C (carbon) (Fd-3m), substitutional Mo dopant, charge +2, atom: C with 3 C at 1.47 to 1.62 Å and 1 Mo at 1.81 Å, 1.8 Å from the defect by PBEsol ΔSCF on r2SCAN geometries (remark: such values missed their lab check; one k-point can split like atoms by about 0.3 eV) -> change in carbon 1s binding energy from its perfect-crystal value 1.11 eV
fluorinated m-HfO2(-111) at a coverage of 18.3 F atoms nm⁻², C atom (bonded to H, 2 C and Co; one of 5 alike) of intact adsorbed CoCp(CO)2, adsorption density 0.76 nm⁻² by HSE06 ΔSCF on r2SCAN+rVV10 geometries (remark: not checked against measurements; the surface is metastable, as it has a lower form; a bond of the surface opens) -> core-level C 1s binding-energy shift (relative to C bonded to H, 2 C and Co in gaseous CoCp(CO)2) -0.01 eV
α-cristobalite SiO2(101) with 4.9 single silanols per nm², C atom (in C12H14Y; bonded to 3 C and Y; one of 2 alike) of the adsorbed product of the step O-H* + Y(MeCp)3 → O-Y(MeCp)2* + MeCpH, coverage 0.61 per nm² by PBEsol ΔSCF on r2SCAN+rVV10 geometries (remark: not checked against measurements; the product may have lower forms) -> core-level C 1s binding-energy shift (relative to C bonded to 3 C and Y in gaseous Y(MeCp)3) -0.30 eV
bare Cu(111), C atom (bonded to 3 H and C) of intact adsorbed AlH3(NEtMe2), coverage 1.14 per nm² by r2SCAN ΔSCF on r2SCAN+rVV10 geometries (remark: not checked against measurements; at best metastable, as a reacted form is lower; the hole is probably overscreened in this small cell; a charge-transfer final state, so the main line may lie higher) -> core-level C 1s binding-energy shift (relative to C bonded to 3 H and C in gaseous AlH3(NEtMe2), after adding the adsorbate-free surface's work function) -0.07 eV, final-state (screening) part of the C 1s shift (relative to C bonded to 3 H and C in gaseous AlH3(NEtMe2), after adding the adsorbate-free surface's work function) -1.41 eV